DFT results

compound	system	theory	remark	result
the gas-phase reaction In(OEt) → In(OH) + C2H4	-	CCSD(T)//PBE0-D3(BJ)	not checked against measurements	enthalpy of activation, ΔH‡, at T = 298 K for one step 256.0 kJ/mol
gas-phase formation of ZnClI and HCl from ZnCl2 and HI by protonolysis	-	ωB97M-V//ωB97X-D3(BJ)	this method missed its lab check on activation energies	enthalpy of the singlet transition state relative to the separated reactants at 298 K 5.8 kJ/mol
gas-phase reaction Hf(MeCp)2(CH3)2 + SiH3OH → Hf(OSiH3)(MeCp)(CH3)2 + MeCpH	second reactant: a molecular model of a lone silanol, in its smallest model; surface modeled: silica; MeCpH: 1-methylcyclopentadiene	PW6B95-D3(BJ)//ωB97X-D3(BJ)	not checked against measurements; part of the path wasn't followed, so the barrier may be higher	enthalpy of the singlet transition state relative to the separated reactants at 298 K 67.7 kJ/mol
gas-phase reaction Ge(OiPr)2 → GeH(OiPr) + Me2CO	-	r2SCAN-D4//PBE0-D3(BJ)	not checked against measurements; the saddle lies below the separated products	enthalpy of activation, ΔH‡, at T = 298 K for one step 112.6 kJ/mol
the gas-phase reaction GaH2(OiPr) → GaH3 + Me2CO	-	CCSD(T)//PBE0-D3(BJ)	not checked against measurements; the saddle lies below the separated products	enthalpy of activation, ΔH‡, at T = 298 K for one step 115.9 kJ/mol
gas-phase reaction ZrCl3(NHMe) → ZrHCl3 + HN=CH2	-	PBE0-D3(BJ)	not checked against measurements; the saddle lies below the separated products	enthalpy of activation, ΔH‡, at T = 298 K for one step 191.6 kJ/mol; one-step activation entropy at 298 K and 1 bar -12 J/(mol K)
abstraction RhCl3(g) + CH3(g) → RhCl2(g) + CH3Cl(g)	-	PW6B95-D3(BJ)//ωB97X-D3(BJ)	the same calculation in ωB97M-V missed its lab check on activation energies; a ground state's spin is unsure	enthalpic barrier on the quartet potential energy surface at 298 K with respect to infinitely separated reactants -61.6 kJ/mol
gas-phase reaction AsMe3 + H2O → AsMe2(OH) + CH4	-	PBE0-D3(BJ)	not checked against measurements; the barrier from the reactants' complex may be much higher	Δ‡H (one step, 298 K, from separated reactants) 239.5 kJ/mol; entropic term ΔS‡ of the one-step barrier at 298 K and 1 bar, measured from separated reactants -137 J/(mol K)
gas-phase reaction SnCl3(OEt) → SnHCl3 + MeCHO	-	ωB97M(2)//PBE0-D3(BJ)	not checked against measurements	enthalpy of activation, ΔH‡, at T = 298 K for one step 209.9 kJ/mol
vapor-phase SiH4 addition to MoO2F2 producing MoO(SiH3)(OH)F2	-	CCSD(T)//ωB97X-D3(BJ)	not checked against measurements; its basis overbinds saddles with such heavy atoms, so the barrier is probably too low	enthalpy of the singlet transition state relative to the separated reactants at 298 K 165.3 kJ/mol
gas-phase reaction Mo(NtBu)2(NMe2)2 + H2 → Mo(NtBu)2H(NMe2) + HNMe2	-	r2SCAN-D4//PBE0-D3(BJ)	not checked against measurements	Δ‡H (one step, 298 K, from separated reactants) 113.1 kJ/mol
gas-phase reaction SbBr3 + HF → SbFBr2 + HBr	-	CCSD(T)//PBE0-D3(BJ)	not checked against measurements; the barrier from the reactants' complex may be much higher	Δ‡H (one step, 298 K, from separated reactants) 69.5 kJ/mol
gas-phase reaction Al(C2H5)2Cl → AlH(C2H5)Cl + C2H4	-	RPBE//PBE0-D3(BJ)	the same calculation in ωB97M-V missed its lab check on main-group barriers	ΔH‡ at 298 K for one step 125.3 kJ/mol
the gas-phase reaction SeH(NiPr2) → Se + HNiPr2	-	ωB97M(2)//PBE0-D3(BJ)	not checked against measurements; the products need a change of spin	enthalpy of activation, ΔH‡, at T = 298 K for one step 131.8 kJ/mol
gas-phase reaction Al(NEtMe)3 + NH3 → Al(NH2)(NEtMe)2 + HNEtMe	-	CCSD(T)//PBE0-D3(BJ)	not checked against measurements; the saddle lies below the separated products; the reactants first form a complex; the barrier from the reactants' complex may be much higher	Δ‡H (one step, 298 K, from separated reactants) -28.3 kJ/mol
homogeneous gas-phase ligand metathesis TaI5 + SiH3N(CH3)2 → Ta(N(CH3)2)I4 + SiH3I	-	ωB97M-V//ωB97X-D3(BJ)	not checked against measurements	enthalpy of the singlet transition state relative to the separated reactants at 298 K 30.2 kJ/mol